First-principles data

Task: estimate the r²SCAN result for an In atom (neighbours O at 2.08, 2.11, 2.13, 2.16 and 2.18 Å; nearest metal Zn at 3.06 Å) in a-InGaZnO₄ obtained at a quenching rate of 270 K ps⁻¹ (undefected host, quenched structure no. 4) (remark: not checked against measurements; a learned potential made the glass).
Answer: initial-state contribution to the In 1s binding energy shift from the average over In atoms in the defect-free film 0.15 eV